Simulation summary

monoclinic HfO2, oxygen divacancy (V_O–V_O), on the O site with 4 Hf neighbours at a mean 2.20 Å and the O site with 4 Hf neighbours at a mean 2.20 Å, net spin 0 μB at charge -2 and 1 μB at charge -3; DD-r²SCAN (remark: the spin is unsure; a lower electronic state was found; such barriers missed their lab check, and real ones can be far lower); classical barrier to electron trapping by the defect in charge state -2, from configuration-coordinate curves: 0.00 eV; ΔEb for e⁻ capture (Marcus), initial charge state -2: 0.01 eV